[PBEsol] willemite-II Si3N4 (I-43d), +1.5% uniaxial strain along [111]: lattice constant a = 6.477 Å, density = 3.429 g/cm³, mean distance to the nearest neighbour = 1.749 Å, shortest distance from N to its first shell of neighbours = 1.747 Å, longest distance from N to its first shell of neighbours = 1.759 Å, mean transverse strain = -0.267 % [expt.: unstrained Si3N4 (β, P63/m): density = 3.1 g/cm³ (ceramic, hot-pressed)]
[PBE] SnGeSi2O8 (Cmmm), (001) in-plane biaxial strain of -1.6%: lattice constant a = 6.119 Å, lattice constant b = 6.268 Å, lattice constant c = 5.856 Å, density = 5.553 g/cm³, mean distance to the nearest neighbour = 1.831 Å, shortest distance from Sn to its first shell of neighbours = 2.014 Å
[PBEsol] Co3PdB2 (Fmm2), spins ferromagnetic: lattice constant a = 4.329 Å, lattice constant b = 7.199 Å, lattice constant c = 7.123 Å, density = 9.121 g/cm³, mean distance to the nearest neighbour = 2.147 Å
[PBE+D3(BJ)] berndtite (SnS2) (P-3m1), (0001) in-plane biaxial strain of +1.2%: lattice constant a = 3.711 Å, lattice constant c = 5.735 Å, density = 4.438 g/cm³, mean distance to the nearest neighbour = 2.594 Å, shortest distance from S to its first shell of neighbours = 2.594 Å, longest distance from S to its first shell of neighbours = 2.594 Å [expt.: unstrained SnS2 (P-3m1): density = 4.5 g/cm³ (288 to 298 K); unstrained SnS2 (berndtite C6, P-3m1): a = 3.639, c = 5.868 Å]
[LDA] Au3Cu3Sn2 (Amm2): lattice constant a = 4.239 Å, lattice constant b = 6.021 Å, lattice constant c = 10.10 Å, density = 13.13 g/cm³, mean distance to the nearest neighbour = 2.616 Å, shortest distance from Au to its first shell of neighbours = 2.642 Å
[PBE] TiNb3Ru4 (P4/mmm), (001) in-plane biaxial strain of -3.6%: lattice constant a = 6.132 Å, lattice constant c = 3.302 Å, density = 9.774 g/cm³, mean distance to the nearest neighbour = 2.708 Å, shortest distance from Nb to its first shell of neighbours = 2.725 Å, longest distance from Nb to its first shell of neighbours = 3.302 Å
[PBE] CdZn2S3 (P3m1), (0001) in-plane biaxial strain of -2.4%: lattice constant a = 3.857 Å, lattice constant c = 9.942 Å, density = 4.399 g/cm³, mean distance to the nearest neighbour = 2.372 Å, shortest distance from S to its first shell of neighbours = 2.337 Å, longest distance from S to its first shell of neighbours = 2.541 Å
[PBE+D3(BJ)] ScAgBr4 (P2/m), -1.6% uniaxial strain along [001]: lattice constant a = 6.224 Å, lattice constant b = 3.908 Å, lattice constant c = 6.894 Å, density = 4.680 g/cm³, mean distance to the nearest neighbour = 2.680 Å, shortest distance from Sc to its first shell of neighbours = 2.627 Å